| Crystal | Space group | Functional | Lattice constant a [Å] | Density [g/cm³] | Mean distance to the nearest neighbour [Å] | Shortest distance from Ti to its first shell of neighbours [Å] | Longest distance from Ti to its first shell of neighbours [Å] | experiment |
|---|---|---|---|---|---|---|---|---|
| Ti3Sn | Pm-3m | DFT (r2SCAN) | 4.154 | 6.075 | 2.938 | 2.938 | 2.938 | Ti3Sn (P63/mmc): density 6 g/cm³ |